a free-standing (011) film of 8 cation layers cut from polar orthorhombic (Pca21) ZrO2, polar axis c, bare, faces named by its polarization as cut
functional: HSE06 on r²SCAN+rVV10 geometries
remark: not checked against measurements; the film left that phase as it relaxed, and what it became depends on the search; the k-mesh can miss a band edge
ionisation energy (polarization's positive face): 6.89 eV
ionisation energy (polarization's negative face): 6.89 eV
electron affinity (polarization's positive face): 1.66 eV
electron affinity (polarization's negative face): 1.66 eV
calculated band gap (counting any surface states): 5.22 eV

M-phase (P21/c) HfO$_2$ (010) film with 12 layers of metal ions and vacuum on both sides, bare
functional: one-shot HSE06 on r²SCAN+rVV10 orbitals and geometries
remark: not checked against measurements; the k-mesh can miss a band edge
ionisation energy (mean of both faces): 9.00 eV
electron affinity (mean of both faces): 3.50 eV
calculated band gap (counting any surface states): 5.50 eV

free-standing (111) slab of polar orthorhombic (Pca21) Hf$_{0.5}$Zr$_{0.5}$O$_2$ with 5 cation layers, polar axis c, Hf and Zr in alternate planes, with 3 H2O taken up on each face and 1 × (H⁺ taken off on the positive face and H⁺ added on the negative face) per 45 Å² cell
functional: r²SCAN+rVV10
remark: not checked against measurements; sensitive to the arrangement of H; the k-mesh can miss a band edge
ionisation energy (polarization's positive face): 6.95 eV
ionisation energy (polarization's negative face): 5.96 eV
electron affinity (polarization's positive face): 2.53 eV
electron affinity (polarization's negative face): 1.53 eV
calculated band gap (counting any surface states): 4.42 eV